Compound, Symmetry, System, Method, Remark, ΔE_sub [eV]
hexagonal Ti6Ga2P, "P-62m, hexagonal", "indium incorporated on the gallium sublattice, 1/6 substitution", DFT-PBEsol, -, 1.10
orthorhombic Sr2Pt5Ag5, "Pmmm, orthorhombic", "copper incorporated on the silver sublattice (12-fold site), 1/10 substitution", DFT-HSE06, -, -0.14
ScInO3, R3, "Ge substituting for In (site 1 of 2), 1 in 8", DFT-PBEsol, -, 1.66
Rb2IrO2F4, C2/m, "N substituting for O, 1 in 8", DFT-PBEsol, -, 2.70
CdB2GeO6, R-3, "In substituting for B, 1 in 8", vdW-DF-cx, doubtful: it includes the strain energy of another functional's geometry, 4.64
orthorhombic Sr3PdP4, "Immm, orthorhombic", "calcium incorporated on the strontium sublattice (8-fold site), 1/12 substitution", DFT (LDA), doubtful: it includes the strain energy of another functional's geometry, 0.15
delafossite YCuO2, "R-3m, rhombohedral", "tantalum incorporated on the yttrium sublattice, 1/7 substitution", SevenNet-0 (machine-learned potential), -, 1.75
MgHg2Zn2Te5, R3m, "Ga substituting for Hg (site 1 of 2), 1 in 8", PET-OMat-S (machine-learned potential), -, -0.18
orthorhombic In3NAsSb, "Imm2, orthorhombic", "cadmium incorporated on the indium sublattice (site 1 of 3), 1/15 substitution", DFT-PBEsol, doubtful: it relaxed to a cell whose proportions differ from the given one's by over 8%, -0.20
rhombohedral CaSnO3, "R-3, rhombohedral", "platinum incorporated on the tin sublattice, 1/8 substitution", rev-vdW-DF2, -, 3.06
IrAgBi2O8, P2/m, "Se substituting for Bi, 1 in 4", DFT-r2SCAN, -, 2.20
trigonal Pd2AgS3, "P-3m1, trigonal", "chlorine incorporated on the sulfur sublattice, 1/18 substitution", DFT-PBEsol, -, -0.28
trigonal ordered Hf0.6Zr0.4S0.2Se1.8, "P3m1, trigonal", "bismuth incorporated on the selenium sublattice (site 1 of 9), 1/36 substitution", r2SCAN+D3(BJ), -, 2.85
triclinic ordered GaAs0.5Sb0.5, "P1, triclinic", "indium incorporated on the gallium sublattice (site 8 of 8), 1/16 substitution", SOGGA, doubtful: it includes the strain energy of another functional's geometry, 0.33
trigonal ordered Hg0.375Zn0.625S0.75Se0.25, "P3m1, trigonal", "gold incorporated on the mercury sublattice (site 3 of 3), 1/9 substitution", PET-MAD-S 1.6 (machine-learned potential), -, 0.80
B2 PdCu, "Pm-3m, cubic", "rhenium incorporated on the palladium sublattice, 1/16 substitution", DFT-HSE06, "doubtful: a missing or small moment may come from starting with too little spin, or none", 3.23